* ZnBe2N2 (R3m): DFT (r2SCAN) magnetic moment per atom 0.00 μB/atom